DFT results

kinetic Monte Carlo on PET-MAD (a learned potential) run on O/Ti(0001) system after a total O2 exposure of 3 L at T = 350 K finished: oxygen surface coverage = 0.55 ML
kinetic Monte Carlo on PET-MAD (a learned potential) run on O/V(110) system after a total O2 exposure of 1000 L at T = 600 K finished: oxygen surface coverage = 0.99 ML
kinetic Monte Carlo on the mean of r2SCAN and BEEF-vdW run on O/Rh(111) system after a total O2 exposure of 6 L at T = 450 K finished: oxygen surface coverage = 0.34 ML
kinetic Monte Carlo on PET-MAD (a learned potential) run on O/Pt(111) system after a total O2 exposure of 10 L at T = 450 K finished: oxygen surface coverage = 0.55 ML